Computed values

cubic Ti3Zn3N (Fd-3m) by DFT-r2SCAN => lattice constant a 11.40 Å
Ir2NiGe4 (C2/m), (110) surface, 10.1 Å film by DFT-HSE06 => calculated Eg 0.00 eV
(001) monoclinic Ti2Cr2C3 surface (C2/m), t_film = 4.8 Å by DFT-r2SCAN => average nearest-neighbor distance 1.950 Å, slab thickness d between the centres of the outermost atoms 3.036 Å
L12 PtCu3, neutral O in an interstitial position (O_{i}), 32-atom supercell by DFT-r2SCAN => density of states N(E) averaged over approximately EF ± 0.4 eV 0.382 states/eV per atom
monoclinic Ni3Se4O10Cl2 (C2/m) by N12 (remark: not the ground state; doubtful: it includes the strain energy of another functional's geometry) => formation energy from the elements -0.69 eV atom⁻¹
WMo2S3Te3 (Cm), sheet, 1 layer by HSE06+D3(BJ) (remark: doubtful) => VBM depth below vacuum 6.26 eV
hexagonal Y2IrAl3 (P6_3/mmc) by DFT-r2SCAN => density of states N(E) averaged over approximately EF ± 0.4 eV 0.502 states/eV per atom
Y6RuIn2 (P31m), Ge substituting for In, 1 in 6 by DFT-r2SCAN => substitutional energy -0.98 eV
Ge2Bi2Se5, two-dimensional crystal by DFT-r2SCAN => electron affinity (EA) 4.76 eV
TaW3Se5Te3 (Pm), neutral Te vacancy (next to 3 W), 24-atom cell by BEEF-vdW => density of states N(E) averaged over approximately EF ± 0.4 eV 0.374 states/eV per atom
(110) tetragonal magnesium germanium nitride surface (I-42d), t_film = 5.0 Å by DFT (LDA) => VBM depth below vacuum 5.21 eV
triclinic ordered Ge1.5Si2.5C3 (P1), S on the C site (SC) (site 6 of 6), substitution level 1/12 by mBEEF (remark: doubtful: it includes the strain energy of another functional's geometry) => substitutional energy 2.46 eV